HSE06 on r2SCAN geometries run on amorphous-phase InGaZnO4, O atom (bonded to 1 In and 3 Zn; 3.15 Å from the defect) at an O vacancy (charge +2; the missing O was bonded to 3 In; nearest metals In at 2.1 Å, In at 2.2 Å, In at 2.2 Å, Zn at 3.0 Å and In at 3.2 Å) (remark: such values missed their lab check; a learned potential made the glass) finished: ¹⁷O quadrupolar coupling constant C_Q = -1.33 MHz
CCSD(T)//ωB97X-D3(BJ) run on gas-phase dissociative ionization e⁻ + SnH3Me → SnH3⁺ + CH3 + 2 e⁻ (remark: not checked against measurements) finished: thermodynamic threshold energy at 0 K = 10.54 eV
PBE0-D3(BJ)//ωB97X-D3(BJ) run on gas-phase reaction e + CuF(NH2) → Cu(NH2) + F⁺ + 2e (remark: not checked against measurements; the double hybrid and the other functionals disagree) finished: thermodynamic threshold energy at 0 K = 21.71 eV
PBE0-D3(BJ)/SMD//B3LYP-D4 run on Ta-O bond breaking by NH3(aq) in Ta2O5 modeled as a TaO(OH)2-OTaO(OH)2 cluster, microsolvated by 3 extra waters, 1 mol/L etchant, metal binds the entering ligand first (remark: this method missed its lab check; includes the metal's uptake of water; the metal may hold too few waters; forms with a further bridge, which can be much lower, were left out) finished: G(reactant complex) − G(separated reactants) at 25 °C = -64.3 kJ mol⁻¹, ΔG_TS1 relative to the sum of the isolated reactants (Ta–N bond making, T = 25 °C) = -10.7 kJ mol⁻¹, Gibbs free energy change from the separated reactants to the bond-intact intermediate bearing a new non-water ligand on the metal center at 25 °C = -68.6 kJ mol⁻¹, free energy of the second transition state (Ta–O bond breaking) relative to the isolated reactants at 25 °C = -6.0 kJ mol⁻¹, Gibbs free energy of the product complex relative to the separated reactants at 25 °C = -32.6 kJ mol⁻¹
HSE06 hybrid DFT run on an O vacancy with added F near the interface of amorphous Al2O3 on amorphous InGaZnO4, 2.0 Å into the amorphous Al2O3 from interface 2 (remark: one site in one model; a lower structure may be missing; not checked against measurements) finished: passivation reaction energy referenced to F2 molecules, with the Fermi level at mid-gap of amorphous InGaZnO4 (negative = exothermic) = -3.13 eV, ΔE_pass for HF → passivated defect + 1/2 H2, EF at midgap of a-InGaZnO4 (negative = exothermic) = -0.22 eV
RPBE//rev-vdW-DF2 run on RhCp(CO)2 adsorbed on Rh(111) precovered with 10.2 O per nm², 1.57 nm² cell (remark: the same calculation in rev-vdW-DF2 missed its lab check on clean surfaces; it may split as it lands) finished: shift in adsorption energy vs. the clean surface (positive if weaker) = 1.55 eV
RPBE on rescaled rev-vdW-DF2 geometries run on subsurface interstitial B under the stepped Mo(321) surface, 1.8 B atoms/nm², most stable site up to 2.15 Å deep (remark: the same calculation in rev-vdW-DF2 missed its lab check on pure metals) finished: ΔE_abs for BH3(g) → B(abs) + 3/2 H2(g) (negative if exothermic) = -0.05 eV, ΔE relative to on-surface B = 0.95 eV
LAK on r2SCAN geometries run on amorphous In-Ga-Zn-O (In:Ga:Zn = 1:3:2), O atom (neighbours Ga at 1.81 Å (which has 4 O), Ga at 1.82 Å (3 O); 3.04 Å from the defect) at an O vacancy holding one H (charge 0; as H on metal; the missing O was bonded to 1 Ga and 3 Zn; nearest metals Zn at 1.4 Å, Ga at 1.8 Å, Ga at 3.2 Å, Zn at 3.4 Å and Ga at 3.6 Å) (remark: a learned potential made the glass; this form is never the stable one in HSE06) finished: atomic s spin population ρs in the PAW sphere = 0.002 electrons, p-orbital spin population in the atom's PAW sphere = 0.052 electrons
LAK on r2SCAN geometries run on In-Zn-O in the amorphous phase (In:Zn at. ratio 1:1), In atom (bonded to 6 O at 2.09 to 2.38 Å), quenched structure 2, no defects (remark: such values missed their lab check, which had only other elements; a learned potential made the glass) finished: nuclear quadrupole interaction constant C_Q(¹¹⁵In) = 130 MHz
r2SCAN+rVV10 run on bare Co(0001), HfCl4 adsorbed on a full inhibitor layer of butanal (bound by butanal → C4H7O* + ½ H2; 6.1 per nm²), 1.47 nm² cell finished: smallest separation between an Hf atom of the molecule and an H atom of an inhibitor = 2.77 angstrom, z-position of the precursor Hf relative to the top heavy atom of the undisturbed layer = 3.3 angstrom, net Bader charge of the adsorbed molecule = 0.00 e
HSE06 on r2SCAN+rVV10 geometries run on free-standing (100) slab of tetragonal (P42/nmc) ZrO2 with 8 cation layers, Miller indices referred to a 3.6 × 3.6 × 5.2 Å cell, NH substituted for O, 1 per 37 Å² surface cell on each side (remark: not checked against measurements; it may have no barrier to the lower form; sensitive to the arrangement of H; only metastable; the k-mesh can miss a band edge) finished: electron affinity E_vac − EC (bulk EC, avg. of both faces) = 1.48 eV
r2SCAN meta-GGA run on Ga-Zn-O in the amorphous phase (Ga:Zn at. ratio 1:2), 11 O atoms (those within 4 Å of the defect) at an O vacancy (charge 0; the missing O was bonded to 4 Zn; nearest metals Zn at 1.5 Å, Zn at 1.5 Å, Zn at 1.8 Å, Ga at 2.9 Å and Zn at 3.0 Å) (remark: not checked against measurements; a learned potential made the glass) finished: average O 1s XPS binding-energy shift (initial-state approximation, referenced to the same atoms without the defect) = -0.10 eV
ωB97M-V//ωB97X-D3(BJ) run on gaseous TiOCl2, name: dichlorooxotitanium finished: cation energy change on optimisation from the neutral molecule's geometry = -0.72 eV, anion relaxation energy (E_relaxed − E_neutral geometry) = -0.31 eV
HSE06-D3(BJ)//r2SCAN+rVV10 run on F-terminated m-HfO2(-111) (18.3 F nm⁻²), ligand transfer F* + HCOOH → HCOO* + HF, which hands HCOO to a top Hf atom (originally bonded to 5 F and 3 O), lateral cell area of 1.31 nm² (remark: not checked against measurements; the product has a lower form; the starting site has a lower form; the surface is metastable, as it has a lower form) finished: reaction energy ΔE = E(separated products) − E(separated reactants) = 0.50 eV, energy change on desorption of the gaseous product = 0.39 eV
r2SCAN meta-GGA run on an extra Co atom in amorphous SiO2, charge +1, mean over cells (remark: a learned potential made the glass) finished: QTAIM charge of Co at the transition state of migration = 0.82 e, net spin moment at the transition state of migration = 2 Bohr magnetons, NN distance of Co (migration transition state, TS) = 2.10 angstrom, distortion energy of the amorphous matrix at the saddle point for migration = 0.59 eV
rev-vdW-DF2 run on Mo substituting for one Co atom at a depth of 0.9 Å in Co/Si-terminated CoSi(100) (remark: this method missed its lab check on pure metals; the clean slab may be magnetic) finished: substitution energy of Mo for Co relative to solid Mo and ferromagnetic bulk Co = 1.02 eV